DFT results

crystal & space group & method & ε$_{∞}$ (AMSET input) \\
\hline
Ca3PN & Pm-3m & perturbation theory (r2SCAN) & 7.4 \\